DFT results

Task: estimate the BEEF-vdW result for B at the C position (site 1 of 2) in trigonal dimolybdenum carbide (P-31m, no. 162) (1 in 9) (remark: doubtful: it includes the strain energy of another functional's geometry).
Answer: substitution energy 0.11 eV

Task: estimate the rVV10 result for Ru substituting for Ti in 1T-TiS2 (P-3m1) (1 in 9).
Answer: substitution energy 3.41 eV

Q: What does PET-OMat-S (machine-learned potential) give for Nb at the Pt position (next to 3 Se and 3 Te) in trigonal Pt5Se6Te4 (P-3m1, no. 164) (1 in 20) (remark: doubtful: it includes the strain energy of another functional's geometry)?
A: The substitution energy is 0.18 eV.

Q: What does DFT-LDA give for Cu at the Hg position in monoclinic MgCdHgTe3 (Cm, no. 8) (1 in 6) (remark: doubtful: it includes the strain energy of another functional's geometry)?
A: The substitution energy is 0.73 eV.

Q: What does PET-OMAD-S (machine-learned potential) give for Br at the Te position in tetragonal CuZn2GaTe4 (I-42m, no. 121) (1 in 16)?
A: The substitution energy is 0.21 eV.

Task: estimate the r2SCAN meta-GGA result for W substituting for Nb in ZrNbMn2 (Fm-3m) (1 in 8).
Answer: substitution energy 0.20 eV

Q: What does r2SCAN+D4 give for Br at the Te position in orthorhombic Sr2OTe (Cmcm, no. 63) (1 in 8)?
A: The substitution energy is 0.56 eV.

Task: estimate the PET-OMat-S (machine-learned potential) result for Ga at the Si position (site 5 of 6) in rhombohedral SnSi6C2Ge5 (R3m, no. 160) (1 in 18).
Answer: substitution energy 0.31 eV

Task: estimate the BEEF-vdW result for Zn substituting for Mg in Li2MgCl4 (Cmmm) (1 in 4) (remark: doubtful: it includes the strain energy of another functional's geometry).
Answer: substitution energy 2.49 eV

Q: What does r2SCAN+D3(BJ) give for Br at the I position in rhombohedral Ba2AgO6I (R-3, no. 148) (1 in 4)?
A: The substitution energy is 4.21 eV.

Q: What does rev-vdW-DF2 give for Ge at the Se position in tetradymite-type Sb2SeTe2 (1 in 7) (remark: doubtful: it includes the strain energy of another functional's geometry)?
A: The substitution energy is 1.73 eV.

Task: estimate the SevenNet-0 (machine-learned potential) result for Se at the F position (site 1 of 3) in cryolite-type sodium hexafluoroscandate (1 in 24).
Answer: substitution energy 5.34 eV

Task: estimate the r2SCAN-L result for Ti at the vanadium position (next to 1 Al, 7 Cr and 6 V) in monoclinic V6Cr5Al (C2/m, no. 12) (1 in 12) (remark: doubtful: it includes the strain energy of another functional's geometry).
Answer: substitution energy 0.31 eV

Q: What does r2SCAN meta-GGA give for Lu substituting for Sc in Sc3O (R-3c) (1 in 24)?
A: The substitution energy is 0.20 eV.

Task: estimate the SevenNet-l3i5 (machine-learned potential) result for Ga at the Al position (next to 1 As and 3 Sb) in trigonal Al4PAsSb2 (P3m1, no. 156) (1 in 36).
Answer: substitution energy 0.12 eV

Q: What does HSE06 hybrid DFT give for S at the Te position (next to 4 Cd) in monoclinic Cd3Hg2Te5 (Cm, no. 8) (1 in 15) (remark: doubtful: it includes the strain energy of another functional's geometry)?
A: The substitution energy is -0.10 eV.